First-principles data

Crystal; Space group; Method; Remark; Formation energy [eV/atom]
ZrPtSi; F-43m; PBE; doubtful: it includes the strain energy of another functional's geometry; -1.02